Computed values

Q: What does r2SCAN meta-GGA give for tetragonal BaMgSn3 in I-4m2?
A: The formation enthalpy is -0.44 eV per atom.

Q: What does r²SCAN+rVV10 give for Cs6Au2I2Br in C2/m?
A: The formation enthalpy is -1.07 eV per atom.

Task: estimate the r²SCAN+rVV10 result for monoclinic AgAsGe2Se6 in C2/c.
Answer: calculated band gap Eg 0.97 eV

Task: estimate the r2SCAN meta-GGA result for monoclinic AlGa3Rh2Sc2 in Cm.
Answer: volume-normalized absorption cross section of a small nanosphere in water (400–700 nm) 18 μm²/μm³ and volume-normalized absorption cross section of a small nanosphere in water (700–1350 nm) 6.0 μm²/μm³

Task: estimate the r²SCAN+rVV10 result for C16H16ClNO3S in P21.
Answer: C 2p orbital occupancy per atom 2.7, centroid of the occupied C 2p PDOS (E_VBM = 0) -5.05 eV, H 1s orbital occupancy per atom 0.7, centroid of the occupied H 1s PDOS (E_VBM = 0) -5.36 eV, O 2p orbital occupancy per atom 4.4 and centroid of the occupied O 2p PDOS (E_VBM = 0) -4.01 eV

Task: estimate the r2SCAN meta-GGA result for rhombohedral Ba6O18Sc2W3 in R-3m.
Answer: first-order pressure coefficient of the electronic gap -2.0 meV/GPa, calculated dE_g/d ln V 0.24 eV, calculated aV (lowest direct gap) 0.34 eV and incompressibility K 125 GPa

Q: What does r2SCAN meta-GGA give for monoclinic As8NiRu3 in P2/m?
A: The real part of the dielectric function at 633 nm is 19 and the ε2 at 633 nm is 13.

Q: What does r2SCAN meta-GGA give for monoclinic CCo2In2Y2 in C2/m?
A: The Y 4d orbital occupancy per atom is 2.0, the Y 4d-band center vs. EF (occupied states) is -2.46 eV, the Co 3d orbital occupancy per atom is 7.8, the Co 3d-band center vs. EF (occupied states) is -2.24 eV, the In 5s orbital occupancy per atom is 1.2 and the In 5s-band center vs. EF (occupied states) is -6.05 eV.

Q: What does r2SCAN meta-GGA give for tetragonal BaGaNiZn2 in P4/mmm?
A: The unscreened Drude ħω_p is 3.51 eV, the minimum unscreened plasma energy over polarizations is 3.22 eV, the lowest volume plasmon energy Ep is 12.09 eV, the absorptance averaged over the solar spectrum in the opaque limit is 49 %, the light transmittance τv of a 10 nm layer is 17 % and the hyperbolic window width is 0.00 eV.

Q: What does r2SCAN meta-GGA give for Ti2AuSn in I4/mmm?
A: The fractional change in magnetic moment per fractional change in volume is 0.71 and the incompressibility K is 129 GPa.

Task: estimate the r2SCAN meta-GGA result for cubic MoV3 in Fm-3m.
Answer: density of states at the Fermi level 1.31 per eV per atom

Task: estimate the r2SCAN meta-GGA result for tetragonal Co4P2Zr in P42/mnm.
Answer: stiffness coefficient c11 304 GPa, stiffness coefficient c12 165 GPa, stiffness coefficient c13 130 GPa, stiffness coefficient c33 362 GPa, stiffness coefficient c44 119 GPa and stiffness coefficient c66 140 GPa

Task: estimate the r²SCAN+rVV10 result for triclinic C30H36Cl4Mn2N6 in P-1.
Answer: mean Bader atomic volume of nitrogen 11.7 Å³, mean Bader atomic volume of hydrogen 6.5 Å³, mean Bader atomic volume of manganese 12.2 Å³, mean Bader atomic volume of carbon 9.5 Å³ and mean Bader atomic volume of chlorine 36.8 Å³

Q: What does r2SCAN meta-GGA give for the 119Sn Mössbauer parameters of rhombohedral BaSn3Zn3 in R-3m?
A: The Sn isomer shift δ (vs. CaSnO3 or SnO2) is 2.39 mm/s, the QS(Sn) is 1.47 mm/s, the Vzz at the Sn nucleus is -15.6 ×10²¹ V/m² and the asymmetry parameter η of the Sn EFG tensor is 0.96.

Q: What does r²SCAN+rVV10 shifted to the HSE06 gap give for K4ScNp3S8 in R-3m?
A: The ordinary refractive index at 589 nm is 3.16 and the refractive index along the c axis at 589 nm is 2.26.

Task: estimate the r2SCAN meta-GGA result for trigonal LaO6SbSn in P312.
Answer: bulk modulus K 140 GPa

Q: What does r2SCAN meta-GGA give for monoclinic CCrSi2WY2 in Cm?
A: The bulk modulus K is 134 GPa.

Task: estimate the r²SCAN+rVV10 result for Rb3YSb2Se6 in C2/m.
Answer: mean Bader atomic volume of rubidium 28.3 Å³, mean Bader atomic volume of yttrium 15.6 Å³, mean Bader atomic volume of antimony 22.6 Å³ and mean Bader atomic volume of selenium 36.5 Å³

Task: estimate the r2SCAN meta-GGA result for orthorhombic F2INaPb in Cmcm.
Answer: calculated smallest direct gap including spin–orbit coupling (SOC) 2.88 eV

Task: estimate the HSE06 hybrid DFT result for orthorhombic N6NbTh3 in Cmc21.
Answer: calculated band gap in one spin channel 3.61 eV

Q: What does r2SCAN meta-GGA give for Sr2ScIr4Ge3 in P-4m2?
A: The perceptual lightness L* is 71, the CIELAB a* is 4, the colour coordinate b* is -2 and the C* is 4.

Q: What does r2SCAN meta-GGA give for hexagonal Co6Ge6Hf in P6/mmm?
A: The volume is 12.8 Å³/atom.

Task: estimate the r²SCAN+rVV10 result for La5Al4Br4 in I4/mcm.
Answer: Br 4p orbital occupancy per atom 5.2 and Br 4p-band center vs. EF (occupied states) -5.79 eV

Q: What does r2SCAN meta-GGA give for monoclinic GaIn3Pt2Sc2 in Cm?
A: The formation enthalpy is -0.80 eV per atom.

Q: What does r²SCAN+U+rVV10 give for monoclinic CrF8Hg2 in C2/m?
A: The CBM effective mass is 17.00 mₑ.

Task: estimate the r²SCAN+rVV10 result for AgInBi in F-43m.
Answer: mean Bader atomic volume of silver 21.6 Å³, mean Bader atomic volume of indium 25.3 Å³ and mean Bader atomic volume of bismuth 32.2 Å³

Q: What does r2SCAN meta-GGA give for cubic Cu8S5Te in F-43m?
A: The mean Bader atomic volume of copper is 13.3 Å³, the mean Bader atomic volume of tellurium is 33.2 Å³ and the mean Bader atomic volume of sulfur is 20.2 Å³.

Q: What does r2SCAN meta-GGA give for tetragonal Al3Ir in P42/mnm?
A: The Fermi-level density of states g(EF) in the presence of SOC is 0.06 per eV per atom and the SOC-corrected cohesive energy is 4.89 eV per atom.

Task: estimate the r²SCAN+rVV10 result for monoclinic Li3RaSb2 in C2/m.
Answer: mh* (∥ b) 0.28 mₑ, c-axis hole effective mass 0.66 mₑ and mh* (⊥ bc plane) 4.5 mₑ

Q: What does HSE06 hybrid DFT give for C30H22F10N2O4 in P-1?
A: The calculated smallest direct band-gap energy Eg,dir is 3.55 eV and the calculated E_gap with SO coupling is 3.56 eV.

Task: estimate the r²SCAN+rVV10 result for RbPa3S6 in P21/m.
Answer: Rb 4p orbital occupancy per atom 6.0, Rb 4p-band center vs. EF (occupied states) -11.91 eV, Pa 6d orbital occupancy per atom 2.4, Pa 5f orbital occupancy per atom 1.8, Pa 5f-band center vs. EF (occupied states) -1.51 eV and S 3p orbital occupancy per atom 4.5

Task: estimate the r2SCAN meta-GGA result for tetragonal IrRh4V5 in P4/mmm.
Answer: imaginary part of the interband dielectric function at 0.5 eV 37, imaginary part of the interband dielectric function at 0.75 eV 22, imaginary part of the interband dielectric function at 1 eV 21, imaginary part of the interband dielectric function at 1.25 eV 30, imaginary part of the interband dielectric function at 1.5 eV 39 and imaginary part of the interband dielectric function at 2 eV 43